Q: What does PET-OMat-S (machine-learned potential) give for MgTiPt6 [P4/mmm]?
A: The arithmetic mean of the Voigt and Reuss shear moduli is 92.59 GPa, the E_VRH is 241.6 GPa, the elastic constant C11 is 293.3 GPa, the elastic constant C12 is 162.4 GPa, the elastic constant C13 is 162.9 GPa and the elastic constant C33 is 294.2 GPa.

Task: estimate the PBEsol result for Sr3NiPtO6 [R-3c].
Answer: largest atomic spin magnetic moment 1.488 μB